Simulation summary

Task: estimate the LDA (VWN) result for BaHfBi2 in R-3m (+2% biaxial strain parallel to (0001)).
Answer: average DOS within approximately ±0.2 eV of the Fermi level 0.258 states/eV per atom and Fermi velocity averaged over the Fermi surface 5.068 10⁵ m/s

Q: What does PET-OMat-S (machine-learned potential) give for Ir6Zn3ZrAl2 in Immm (+1.5% biaxial strain parallel to (100))?
A: The frequency of the lowest Γ-point optical mode (negative values denote imaginary frequencies) is 79.32 cm-1.

Task: estimate the LAK result for Mo2PtCu in Pmm2 (remark: doubtful: it includes the strain energy of another functional's geometry).
Answer: ΔH_f -0.05 eV/atom

Task: estimate the DFT-r2SCAN result for ScSn2TaO6 in Amm2.
Answer: CBM effective mass 0.39 mₑ

Q: What does r2SCAN+D3(BJ)-ATM give for Cu2ZnI4 in I-42m?
A: The frequency of the lowest Γ-point optical mode (negative values denote imaginary frequencies) is 52.15 cm-1, the average high-frequency dielectric constant is 5.108, the directionally averaged long-wavelength refractive index is 2.260 and the double refraction (n_e − n_o) is 0.013.

Task: estimate the DFT-PBEsol result for TiWCoCu in Pmmm.
Answer: average DOS within approximately ±0.4 eV of the Fermi level 0.895 states/eV per atom and highest zone-center phonon frequency of the computed cell 333.4 cm-1

Task: estimate the mBEEF result for K2AcSbSe4 in P2/m (at the lattice parameters of K2AcSbTe4).
Answer: theoretical bandgap 1.23 eV

Task: estimate the DFT-PBEsol result for BaP3 in C2/m (+1% biaxial strain parallel to (100)).
Answer: strain energy E_s 1.257 meV per atom and direction-averaged in-plane stress σ_ip (positive for tension) 0.880 GPa